crystal & space group & system & theory & remark & DOS within ~0.4 eV of E$_F$ [states/eV per atom] \\
\hline
tetragonal VNi$_2$Ga & #139 & vanadium-site W, 1 in every 8 substituted & PBEsol & - & 1.030 \\
triclinic Ag$_7$Al & #2 & - & r²SCAN+D3(BJ) & - & 0.260 \\
tetragonal RhPd$_2$In$_4$ & #139 & - & LDA & - & 0.502 \\
cubic La$_6$In$_2$C & #225 & neutral In-on-La antisite, 36-atom simulation cell & r²SCAN+SOC & - & 0.905 \\
HfFeCoGa & F-43m & Ir substituting for Co, 1 in 8 & r2SCAN & - & 0.279 \\
NaCl-type indium(II) selenide & - & - & TASK & - & 0.407 \\
trigonal AuInBi & #156 & neutral Au-on-Bi antisite (next to 4 Au, 3 Bi and 3 In), 36-atom simulation cell & HSE06 & - & 0.341 \\
fcc metallic rhodium & - & Mo on a lattice site, 1 in every 27 substituted & LDA & - & 1.259 \\
monoclinic Ca$_2$GaAl$_2$ & #12 & Ga-site Zn, 1 in every 6 substituted & AM05 & - & 0.497 \\
cubic PdAu$_7$ & #225 & Au-site Ag (next to 12 Au), x_Ag = 3.57% & WC & doubtful: the k-mesh, or the interpolation on it, may be too coarse & 0.284 \\
tetragonal CaY$_2$Cu & #123 & Cu-site Au, 1 in every 8 substituted & LDA & - & 1.309 \\
rhombohedral Ba$_2$Mg$_3$Ag & #166 & - & r²SCAN+SOC & - & 0.822 \\